## V_O3 (threefold site) adjacent to Sn and Sc in HfO₂ with Δμ(O) = −3 eV
HSE06 results
remark: Fermi level 2 eV below the conduction edge
formation energy: 1.77 eV